We ran DFT (PBEsol) on CdSiH6 (space group R-3) (remark: without LO-TO splitting) and found that its maximum zone-center phonon frequency (no LO-TO splitting) is 1850 cm-1.